Simulation summary

Formula & Space group & System & Functional & Result \\
\hline
SrAgGe & Imm2 & - & r²SCAN & interband imaginary permittivity ε″ at 0.5 eV 16; interband imaginary permittivity ε″ at 0.75 eV 8.8; interband imaginary permittivity ε″ at 1 eV 8.5; interband imaginary permittivity ε″ at 1.25 eV 9.2; interband imaginary permittivity ε″ at 1.5 eV 11; interband imaginary permittivity ε″ at 2 eV 18 \\
Pt$_{4}$GaSb & P4/mmm & 121Sb nuclear gamma resonance (NGR) spectrum & r²SCAN & antimony isomer shift referenced to InSb 2.31 mm/s; Sb quadrupole interaction eQV_zz 2.65 mm/s; electric field gradient V$_{zz}$ at Sb -6.04 ×10²¹ V/m²; Sb quadrupolar asymmetry parameter η$_{Q}$ 0.00 \\